La3Pd4 (No. 148), after r2SCAN structural relaxation by r2SCAN + spin-orbit coupling + Boltzmann transport with a constant relaxation time (remark: the same calculation in r2SCAN missed its lab check on Hall coefficients for a constant mean free path; the mean Hall coefficient's sign depends on the scattering that is assumed; so anisotropic that a polycrystal's value can lie far from the mean) -> ordinary Hall coefficient for B ∥ a and ωcτ ≪ 1 at 295 K (RH < 0 for electrons) 0.980 ×10⁻¹⁰ m³/C, ordinary Hall coefficient R0 in the low-field limit (T = 295 K, H ∥ c, negative for electrons) 6.31 ×10⁻¹⁰ m³/C, directional mean of the ordinary Hall coefficient for ωcτ ≪ 1 at 295 K (RH < 0 for electrons) 2.76 ×10⁻¹⁰ m³/C
Pt5InAs (P4/mmm), r2SCAN structure by LAK + Boltzmann transport with a constant mean free path (remark: the same calculation in r2SCAN missed its lab check; a component's sign depends on the scattering that is assumed) -> ordinary Hall coefficient for B ∥ a and ωcτ ≪ 1 at 295 K (RH < 0 for electrons) -2.29 ×10⁻¹⁰ m³/C, ordinary Hall coefficient R0 in the low-field limit (T = 295 K, H ∥ c, negative for electrons) 12.3 ×10⁻¹⁰ m³/C, directional mean of the ordinary Hall coefficient for ωcτ ≪ 1 at 295 K (RH < 0 for electrons) 2.57 ×10⁻¹⁰ m³/C
rock-salt ScSb (Fm-3m), r2SCAN structure by HSE06 + Boltzmann transport with a constant relaxation time (remark: the same calculation in r2SCAN missed its lab check on Hall coefficients for a constant mean free path; without dispersion, so weakly bound layers or chains may lie too far apart; the mean Hall coefficient's sign depends on the scattering that is assumed) -> ordinary Hall coefficient for ωcτ ≪ 1 at 295 K (RH < 0 for electrons) 10.9 ×10⁻¹⁰ m³/C
YPdGe (Imm2), r2SCAN structure, axes a < c < b by r2SCAN + spin-orbit coupling + Boltzmann transport with a constant mean free path (remark: the same calculation in r2SCAN missed its lab check; so anisotropic that a polycrystal's value can lie far from the mean) -> ordinary Hall coefficient for B ∥ a and ωcτ ≪ 1 at 295 K (RH < 0 for electrons) 0.488 ×10⁻¹⁰ m³/C, ordinary RH (B ∥ b, B → 0, 295 K) 6.87 ×10⁻¹⁰ m³/C, ordinary Hall coefficient R0 in the low-field limit (T = 295 K, H ∥ c, negative for electrons) 6.72 ×10⁻¹⁰ m³/C, directional mean of the ordinary Hall coefficient for ωcτ ≪ 1 at 295 K (RH < 0 for electrons) 4.69 ×10⁻¹⁰ m³/C
YZn12 (No. 139), after r2SCAN structural relaxation by HSE06 + Boltzmann transport with a constant mean free path (remark: the same calculation in r2SCAN missed its lab check; the mean Hall coefficient's sign depends on the scattering that is assumed) -> ordinary Hall coefficient for B ∥ a and ωcτ ≪ 1 at 295 K (RH < 0 for electrons) -0.705 ×10⁻¹⁰ m³/C, ordinary Hall coefficient R0 in the low-field limit (T = 295 K, H ∥ c, negative for electrons) 4.50 ×10⁻¹⁰ m³/C, directional mean of the ordinary Hall coefficient for ωcτ ≪ 1 at 295 K (RH < 0 for electrons) 1.03 ×10⁻¹⁰ m³/C
L12 LaPb3 by r2SCAN + Boltzmann transport with electron-phonon scattering (remark: this method missed its lab check on Hall coefficients for a constant mean free path; may not be converged) -> ordinary Hall coefficient for ωcτ ≪ 1 at 295 K (RH < 0 for electrons) -0.108 ×10⁻¹⁰ m³/C, 295 K carrier Hall mobility (phonon scattering only) 0.45 cm²/Vs
L12 LaSn3 by r2SCAN + Boltzmann transport with electron-phonon scattering (remark: this method missed its lab check on Hall coefficients for a constant mean free path; may not be converged) -> ordinary Hall coefficient for ωcτ ≪ 1 at 295 K (RH < 0 for electrons) -0.249 ×10⁻¹⁰ m³/C, 295 K carrier Hall mobility (phonon scattering only) 0.93 cm²/Vs
YPd2Si (No. 62), DFT structure at the r2SCAN level, a axis longest and c shortest by r2SCAN + spin-orbit coupling + Boltzmann transport with a constant mean free path (remark: the same calculation in r2SCAN missed its lab check; so anisotropic that a polycrystal's value can lie far from the mean) -> ordinary Hall coefficient for B ∥ a and ωcτ ≪ 1 at 295 K (RH < 0 for electrons) -3.21 ×10⁻¹⁰ m³/C, ordinary RH (B ∥ b, B → 0, 295 K) 2.74 ×10⁻¹⁰ m³/C, ordinary Hall coefficient R0 in the low-field limit (T = 295 K, H ∥ c, negative for electrons) -9.23 ×10⁻¹⁰ m³/C, directional mean of the ordinary Hall coefficient for ωcτ ≪ 1 at 295 K (RH < 0 for electrons) -3.23 ×10⁻¹⁰ m³/C
Ti3Pd5 (No. 123), after r2SCAN structural relaxation by r2SCAN + spin-orbit coupling + Boltzmann transport with a constant mean free path (remark: the same calculation in r2SCAN missed its lab check; the lattice has imaginary phonons at 295 K in one or more functionals; the mean Hall coefficient's sign depends on the scattering that is assumed; so anisotropic that a polycrystal's value can lie far from the mean) -> ordinary Hall coefficient for B ∥ a and ωcτ ≪ 1 at 295 K (RH < 0 for electrons) 0.184 ×10⁻¹⁰ m³/C, ordinary Hall coefficient R0 in the low-field limit (T = 295 K, H ∥ c, negative for electrons) 0.976 ×10⁻¹⁰ m³/C, directional mean of the ordinary Hall coefficient for ωcτ ≪ 1 at 295 K (RH < 0 for electrons) 0.448 ×10⁻¹⁰ m³/C
ScNi (Pm-3m), r2SCAN structure by PBEsol + Boltzmann transport with a constant relaxation time (remark: the same calculation in r2SCAN missed its lab check on Hall coefficients for a constant mean free path) -> ordinary Hall coefficient for ωcτ ≪ 1 at 295 K (RH < 0 for electrons) -0.461 ×10⁻¹⁰ m³/C
Ta2Si (I4/mcm), r2SCAN structure by LAK + Boltzmann transport with a constant mean free path (remark: the same calculation in r2SCAN missed its lab check) -> ordinary Hall coefficient for B ∥ a and ωcτ ≪ 1 at 295 K (RH < 0 for electrons) 0.413 ×10⁻¹⁰ m³/C, ordinary Hall coefficient R0 in the low-field limit (T = 295 K, H ∥ c, negative for electrons) -3.21 ×10⁻¹⁰ m³/C, directional mean of the ordinary Hall coefficient for ωcτ ≪ 1 at 295 K (RH < 0 for electrons) -0.797 ×10⁻¹⁰ m³/C
SrPt2As2 (P21/c), r2SCAN structure, axes b < c < a by r2SCAN + spin-orbit coupling + Boltzmann transport with a constant mean free path (remark: the same calculation in r2SCAN missed its lab check; a component's sign depends on the scattering that is assumed; so anisotropic that a polycrystal's value can lie far from the mean) -> directional mean of the ordinary Hall coefficient for ωcτ ≪ 1 at 295 K (RH < 0 for electrons) 0.817 ×10⁻¹⁰ m³/C
pašavaite (Pd3Pb2Te2), r²SCAN geometry, a < c < b setting by HSE06 + Boltzmann transport with a constant relaxation time (remark: the same calculation in r2SCAN missed its lab check on Hall coefficients for a constant mean free path) -> ordinary Hall coefficient for B ∥ a and ωcτ ≪ 1 at 295 K (RH < 0 for electrons) 0.131 ×10⁻¹⁰ m³/C, ordinary RH (B ∥ b, B → 0, 295 K) -3.56 ×10⁻¹⁰ m³/C, ordinary Hall coefficient R0 in the low-field limit (T = 295 K, H ∥ c, negative for electrons) -9.59 ×10⁻¹⁰ m³/C, directional mean of the ordinary Hall coefficient for ωcτ ≪ 1 at 295 K (RH < 0 for electrons) -4.34 ×10⁻¹⁰ m³/C
Hf2GaSb3 (No. 115), after r2SCAN structural relaxation by r2SCAN + spin-orbit coupling + Boltzmann transport with a constant relaxation time (remark: the same calculation in r2SCAN missed its lab check on Hall coefficients for a constant mean free path; the mean Hall coefficient's sign depends on the scattering that is assumed; so anisotropic that a polycrystal's value can lie far from the mean) -> ordinary Hall coefficient for B ∥ a and ωcτ ≪ 1 at 295 K (RH < 0 for electrons) -3.33 ×10⁻¹⁰ m³/C, ordinary Hall coefficient R0 in the low-field limit (T = 295 K, H ∥ c, negative for electrons) -1.30 ×10⁻¹⁰ m³/C, directional mean of the ordinary Hall coefficient for ωcτ ≪ 1 at 295 K (RH < 0 for electrons) -2.65 ×10⁻¹⁰ m³/C
ScZn12 (No. 139), after r2SCAN structural relaxation by PBEsol + Boltzmann transport with a constant relaxation time (remark: the same calculation in r2SCAN missed its lab check on Hall coefficients for a constant mean free path; the mean Hall coefficient's sign depends on the scattering that is assumed) -> ordinary Hall coefficient for B ∥ a and ωcτ ≪ 1 at 295 K (RH < 0 for electrons) -2.53 ×10⁻¹⁰ m³/C, ordinary Hall coefficient R0 in the low-field limit (T = 295 K, H ∥ c, negative for electrons) 0.796 ×10⁻¹⁰ m³/C, directional mean of the ordinary Hall coefficient for ωcτ ≪ 1 at 295 K (RH < 0 for electrons) -1.42 ×10⁻¹⁰ m³/C
CrB-type YSi (Cmcm), axes c < a < b by RPBE + Boltzmann transport with electron-phonon scattering (remark: the same calculation in r2SCAN missed its lab check on Hall coefficients for a constant mean free path; so anisotropic that a polycrystal's value can lie far from the mean) -> ordinary Hall coefficient for B ∥ a and ωcτ ≪ 1 at 295 K (RH < 0 for electrons) 0.931 ×10⁻¹⁰ m³/C, ordinary RH (B ∥ b, B → 0, 295 K) 4.61 ×10⁻¹⁰ m³/C, ordinary Hall coefficient R0 in the low-field limit (T = 295 K, H ∥ c, negative for electrons) 6.77 ×10⁻¹⁰ m³/C, directional mean of the ordinary Hall coefficient for ωcτ ≪ 1 at 295 K (RH < 0 for electrons) 4.10 ×10⁻¹⁰ m³/C, 295 K Hall mobility calculated from directional means (phonon scattering only) 17 cm²/Vs